First-principles data

Y3C (R-3m) / r2SCAN meta-GGA / elastic constant (C11): 125 GPa / elastic constant (C12): 38.5 GPa / elastic constant (C13): 10.7 GPa / elastic constant (C33): 106 GPa / elastic constant (C44): 14.4 GPa / elastic constant (C14): 7.9 GPa